{"formula": "Mo2Se3Te", "sg": "Imm2", "case": "+3% biaxial strain in the (010) plane, other dimensions held", "xc": "MACE-MPA-0+D3(BJ) (machine-learned potential)", "E_strain [meV atom⁻¹]": 20.21, "average of the two in-plane principal stresses (tension taken as positive) [GPa]": 4.600}
{"formula": "HfNb5N6", "sg": "C2/m", "case": "uniaxial strain ∥ [100]: -3.6%", "xc": "MACE-MPA-0 (machine-learned potential)", "E_strain [meV atom⁻¹]": 10.07, "longitudinal stress in uniaxial tension (+) or compression (−) [GPa]": -8.126}
{"formula": "Cd2ZnS2Se", "sg": "I-4m2", "case": "(001) biaxial strain, ε_∥ = +1%, ε_⊥ = 0", "xc": "PET-OMat-S (machine-learned potential)", "E_strain [meV atom⁻¹]": 1.760, "average of the two in-plane principal stresses (tension taken as positive) [GPa]": 1.096}
{"formula": "TiPt2NiSi4", "sg": "Pm", "case": "+2.25% uniaxial strain along [010], other dimensions held", "xc": "MACE-MPA-0 (machine-learned potential)", "E_strain [meV atom⁻¹]": 3.423, "longitudinal stress in uniaxial tension (+) or compression (−) [GPa]": 3.260}